r2SCAN run on cubic GaAs (F-43m), under uniaxial compression along [111], all other stress components relaxed finished: interatomic distance of the most elongated Ga-As neighbor pair at 10% strain in compression = 2.442 angstrom, interatomic distance of the most elongated Ga-As neighbor pair at 12% strain in compression = 2.444 angstrom, interatomic distance of the most elongated Ga-As neighbor pair at 14% strain in compression = 2.448 angstrom, interatomic distance of the most elongated Ga-As neighbor pair at 16% strain in compression = 2.452 angstrom, interatomic distance of the most elongated Ga-As neighbor pair at 18% strain in compression = 2.462 angstrom